Calculated properties

PBE+D3(BJ) gives a (100)-oriented tetragonal MgZn<sub>2</sub>S<sub>2</sub>Se surface (I-4m2) (t<sub>film</sub> = 8.0 Å) an electron affinity of 3.73 eV.

SCAN gives a (100)-oriented monoclinic GeSi<sub>2</sub>N<sub>4</sub> surface (P2<sub>1</sub>/m) (t<sub>film</sub> = 13.5 Å) an electron affinity of 5.70 eV.